When a (111) superlattice composed of the perovskites SrTiO3 and LaScO3 (space group P1, fully relaxed cell, 2/2 cation-plane repeat) is calculated with r²SCAN+rVV10 (remark: not checked against measurements), the average Sc bond length is 2.075 Å, the minimum bond length around Sc is 2.035 Å, the CN_eff(Sc) is 6, the largest Sc displacement magnitude u_max from ideal positions is 0.04 Å and the largest O displacement magnitude u_max from ideal positions is 0.54 Å. We ran rev-vdW-DF2 on the reaction CH3C(CH)O* → CH3C(C)O* + H* on Rh(111) (remark: this method missed its lab check) and found that its forward activation barrier from the adsorbed reactant is 0.57 eV. When Mo–Cl bond cleavage in adsorbed MoCl, leaving Mo* and Cl*, on tetragonal MoSi2(112) with Si termination is calculated with rev-vdW-DF2, the r(Mo···Cl) of the scissile bond in the transition structure is 2.97 Å, the absolute value of the transition-state imaginary frequency, frozen slab is 97 cm⁻¹, the total net Bader charge of the adsorbed species in the TS geometry is -0.40 e and the zero-point vibrational energy correction to the forward reaction barrier is -0.01 eV. When the conversion of surface-bound CH3C(CH2)CH2 to tmm and atomic hydrogen adsorbates on ruthenium (10-15) (tmm: trimethylenemethane) is calculated with harmonic transition-state theory on rev-vdW-DF2 (remark: this method missed its lab check on barriers), the log₁₀ of the forward rate constant kf (s⁻¹) at 200 °C is 8.5, the log₁₀ of the forward rate constant kf (s⁻¹) at 300 °C is 9.2, the log₁₀ of the forward rate constant kf (s⁻¹) at 400 °C is 9.7 and the 300 °C reverse rate constant per site at unit coverages, log10(k/s⁻¹) is 6.6. We ran rev-vdW-DF2 on an ordered monolayer of the carboxylic acid C19H38O2 (R-COOH → RCOO* + H*, R = octadecyl, H* on a surface anion) on bare anatase TiO2(101) (2.58 molecules per nm², 1 per cell) (remark: not checked against measurements) and found that its average reaction energy per adsorbate (uncoated surface and gas as reference, negative = favourable) is -2.68 eV and its reaction energy per unit area relative to the uncoated surface and gas-phase molecules (negative = favorable) is -6.9 eV/nm². When antimony on a nitrogen site at an I1-type (0001) stacking fault in aluminum nitride [#186] (charge state 0) is calculated with r2SCAN (remark: not checked against measurements), the ΔE_seg (site adjacent to the fault plane, nearest position, negative = segregation favored) is -0.334 eV and the change in fault energy per 1% of sites, estimated for a dilute random solid solution is 0.0 mJ/m². We ran a collision-limit estimate on ωB97M(2)//PBE0-D3(BJ) with Lindemann falloff on the gas-phase reaction CH3OH → CH3 + OH (remark: not checked against measurements) and found that its upper bound on the rate constant as log10(k/s⁻¹), 300 °C, 100 Pa N2 is -20.3. When the gas-phase dissociative ionization e⁻ + n-Si4H10 → SiH3SiH2SiH2⁺ + SiH3 + 2 e⁻ (parent molecule: tetrasilane) is calculated with PBE0-D3(BJ)//ωB97X-D3(BJ) (remark: not checked against measurements), the Eth (thermochemical, 0 K) is 9.97 eV. We ran HSE06 at r²SCAN's lattice on C on N's site next to C on Si's site in β-Si3N4 [P63/m] (charge -1, Cs symmetry, local vibrational mode: the only one found about its light atoms, shared by the defect's C and C) (remark: further local modes may be missing) and found that its harmonic vibrational wavenumber is 1512 cm⁻¹. We ran r2SCAN on layered hexagonal (held flat) Al0.67Sc0.33N with Zn on 6.25% of the cation sites and compensating vacancies on 2.08% of the N sites (stress-free, one quasi-random Al29Sc16Zn3N47 cell) (remark: not checked against measurements) and found that its a is 3.452 Å and its c is 4.292 Å. We ran r²SCAN on r²SCAN+rVV10 geometries on the reaction Si-CH3 + HF → Si-F + CH4 of one molecule with one Si-CH3 bond in organosilica glass (SiCOH) with Si:CH3 = 3:2 (model composition Si27C18O45H54) (arithmetic mean across 3 typical bonds) (remark: the same calculation in r2SCAN+rVV10 missed its lab check on reaction energies; the glass is a bond-switching model) and found that its overall reaction energy from the separated molecule and glass to the reacted glass and gaseous by-product (negative if exothermic) is -1.67 eV. We ran r²SCAN on r²SCAN+rVV10 geometries on a surface O atom (bonded to Ga, Zn and In, and to Zr of the adsorbate; 1.7 Å below the adsorbate-free surface's top heavy atom) beside intact adsorbed Zr(NMe2)4 on bare amorphous InGaZnO4 (coverage 0.86 per nm²) (remark: one small patch, and a learned potential made the glass; partly dissociated, with a bond stretched by over 18%) and found that its Bader charge on O in the ground state is -1.33 e and its final-state Bader charge of O, including the core-hole charge is -0.83 e. We ran r²SCAN+rVV10 on a short-circuited RhAl(001)/Al0.67Sc0.33N(0001)/RhAl(001) capacitor with a wurtzite film and Al-terminated electrodes (single-domain ordered alloy film of 8 cation planes, less abundant cation in zigzag chains, atomically sharp contacts to CsCl-type RhAl strained to the film) (remark: not checked against measurements) and found that its bulk ⟨Δz⟩ (mean out-of-plane polar cation–anion offset) is 0.50 Å. We ran CCSD(T)//ωB97X-D3(BJ) on gaseous IrI4 (name: iridium tetraiodide) (remark: not checked against measurements) and found that its IE_v is 8.12 eV and its adiabatic ionization energy (AIE) is 8.00 eV. We ran r²SCAN+rVV10//rev-vdW-DF2 on CH3O adsorbed on Co(0001) (slab cell with a surface area of 0.85 nm²) (remark: not checked against measurements; a forced packing, past saturation) and found that its adlayer energy of formation normalized per adsorbate, 11.8 adsorbates per nm², reference gases CH4, H2O and H2 is 1.06 eV. When the reaction O-H* + MoO2Cl2 → O-MoO2Cl* + HCl at a full inhibitor layer of methanesulfonic acid (bound by MeSO3H + OH* → CH3SO3* + H2O; 3.6 per nm²), less one molecule per cell, on amorphous Al2O3 with 7.2 OH/nm² (1.11 nm² surface unit cell, gas-phase pressure of 10 Pa) is calculated with transition-state theory on rev-vdW-DF2//r²SCAN+rVV10 (remark: not checked against measurements; one patch of a glass that a learned potential made; the slab has a lower form; with estimated vibrations), the base-10 logarithm of the per-site net rate in s⁻¹ at 250 °C, assuming no competing reactions is -2.4, the base-10 logarithm of the per-site net rate in s⁻¹ at 400 °C, assuming no competing reactions is -2.0 and the base-10 logarithm of the per-site net rate in s⁻¹ at 550 °C, assuming no competing reactions is -1.7. When the band of the antisymmetric Ti-N stretch of NH bonded to three Ti (mixed with the skeletal bend at NH bonded to three Ti; 6 modes per cell) on TiN(111), with a full layer of NH in the places of the next N (0.9 nm² per periodic cell) is calculated with r²SCAN+rVV10 (remark: such values missed their lab check in r2SCAN+rVV10; an idealized termination; less sure, as it couples to atoms that were held), the intensity-weighted mean harmonic frequency is 405 cm⁻¹ and the harmonic frequency with H replaced by D is 414 cm⁻¹. We ran r²SCAN-D4/SMD//B3LYP-D4 with no outer waters on the aqueous conversion of [Sr(OH)2(H2O)6] (distorted square antiprismatic, singlet) to [Sr(OH)2(H2O)4] (trigonal prismatic, singlet) (balanced with H2O(l)) (remark: not checked against measurements) and found that its standard Gibbs energy difference (products − reactants) at 25 °C is 15.4 kJ/mol. When an isolated pair of neutral Ne and Ga atoms (lowest electronic state found, spin-unrestricted) is calculated with scalar-relativistic r²SCAN, the total spin squared ⟨S²⟩ at an interatomic distance of 2.8 Å is 0.76. When the aqueous cleavage of the Si-O bond of SiF-O at a corner of the cage Si4O6, whose other corners bear H (a cluster model of SiO2) by H3PO4 (plus 3 explicit H2O, etchant conc. 1 M, proceeding associatively) is calculated with ωB97M-V/C-PCM//B3LYP-D4 (remark: this method missed its lab check; the change with temperature is unreliable), the log10 of the reaction rate per bond in 1/s from the Eyring equation at 80 °C with 1 M etchant is 5.3 and the log10 of the reaction rate per bond in 1/s from the Eyring equation at 160 °C with 1 M etchant is 4.7. When β-Ga2O3 (C2/m) with Br on 5.56% of the O sites (3.2×10²¹ cm⁻³) (periodic array of neutral dopants, site beside 3 Ga (1 of them tetrahedral), at the undoped r2SCAN lattice, no spin-orbit coupling) is calculated with HSE06 on r²SCAN geometries (remark: this method missed its lab check; forms that distort the whole host were lower), the theoretical doping-induced band gap change between the host-like band edges is -0.668 eV. When an O atom (bonded to 3 Zn at 1.89 to 1.91 Å) in amorphous oxide with a metal composition of In:Ga:Zn = 5:1:6 (no defects, quench #3) is calculated with LAK on r²SCAN geometries (remark: such values missed their lab check; a learned potential made the glass), the NQCC C_Q for ¹⁷O is 3.15 MHz. When a Cl atom (bonded to Mo, and to Mo of the surface; one of 2 alike) of intact adsorbed MoCl5 on bare Mo(110) (coverage 0.89 per nm²) is calculated with RPBE ΔSCF on r²SCAN+rVV10 geometries (remark: its lab check passed, but had no case like this; may be in another magnetic state; at best metastable, as a reacted form is lower), the Cl 2p3/2 core-electron binding energy (CEBE) from EF on a scale anchored to one measured line is 198.66 eV. We ran scalar-relativistic ωB97M-V on a free pair of neutral lithium and gold atoms (lowest potential curve found, separated-atom asymptote set to zero) (remark: not checked against measurements) and found that its interaction energy ΔE_int at 1.5 Å is 1.800 eV, its interaction energy ΔE_int at 1.6 Å is 0.218 eV and its interaction energy ΔE_int at 1.8 Å is -1.617 eV. When gaseous Fe(OH)(Me-amd)⁺ (sextet, cation of: (N,N'-dimethylacetamidinato)(hydroxo)iron) is calculated with B2GP-PLYP-D3(BJ)//ωB97X-D3(BJ) (remark: the quartet is spin-contaminated, so the true gap may differ much), the electronic energy of the quartet relative to the sextet is 0.50 eV. We ran PBE0-D3(BJ) on gaseous WOBr4 and found that its W-O bond length (central atom to ligand) is 1.661 Å, its W-Br bond length (central atom to ligand) is 2.441 Å, its IAO charge on the central W is 1.38 e and its q_Bader(W), central atom is 2.41 e. We ran HSE06 ΔSCF on r²SCAN+rVV10 geometries on a C atom (bonded to 3 H and N; one of 8 alike) of intact adsorbed Zr(NMe2)4 on hydroxylated monoclinic HfO2 (-111) facet with 2.3 terminal OH and 2.3 μ-OH groups per nm² (adsorbate coverage of 0.76 per nm²) (remark: its lab check passed, but had no case like this; at best metastable, as a reacted form is lower) and found that its C 1s XPS peak position on a binding-energy scale zeroed at the adsorbate-free surface's vacuum level and calibrated with one measured line is 290.12 eV. When CoMo2B2 [#71] is calculated with PBEsol (remark: not checked against measurements), the total EPC strength λ is 0.312, the a-axis transport EPC constant is 0.337, the λtr (∥ b) is 0.356, the transport electron-phonon coupling strength λtr for current along c is 0.345 and the ω_log is 32.0 meV. We ran ωB97M-V on a saddle from the learned potential OrbMol-v2 on the protolytic elimination of H2 from IrH(CO)4 + HCl to form IrCl(CO)4 in the gas phase (remark: not checked against measurements; DFT didn't confirm this saddle) and found that its electronic energy change from the separated reactants to the transition structure on the singlet potential energy surface is 157.6 kJ/mol. We ran LAK on r²SCAN geometries on a Ga atom (neighbours O at 1.90, 1.91, 1.93, 1.95 and 1.96 Å; nearest metal Ga at 2.89 Å; 4.76 Å from the defect) at an O vacancy holding one H (charge 0; as H on metal; the missing O was bonded to 2 Ga and 1 Zn; nearest metals Ga at 1.9 Å, Ga at 2.0 Å, Zn at 2.3 Å, Ga at 3.2 Å and Ga at 3.3 Å) in amorphous GaZnO_x (Ga/Zn = 5/1) (remark: a learned potential made the glass; it may ionize in a larger cell; this form is never the stable one in HSE06) and found that its site-projected s spin magnetisation (PAW sphere) is 0.002 electrons, its p-orbital spin population in the atom's PAW sphere is 0.000 electrons and its net spin of d character in the atom's projector augmented-wave sphere is 0.000 electrons. When Sn in place of one Si atom 0.6 Å below the Si-terminated C54-TiSi2(111) surface (axes a < b < c) is calculated with r²SCAN+rVV10 on rescaled rev-vdW-DF2 geometries (remark: the same calculation in rev-vdW-DF2 missed its lab check on pure metals; the clean surface is partly reconstructed), the substitutional energy of Sn at the Si site (reference states: crystalline α-Sn and Si) is 0.16 eV and the segregation energy relative to the equivalent site 4.4 Å below the surface (negative if this site is favored) is -1.19 eV. When the reactant complex of the gas-phase abstraction Pt(MeCp)(CH3)3 + CH3 → Pt(MeCp)(CH2)(CH3)2 + CH4 (doublet) is calculated with r²SCAN-D4//ωB97X-D3(BJ) (remark: not checked against measurements), the H − H(separated reactants) at 298 K is -2.4 kJ/mol.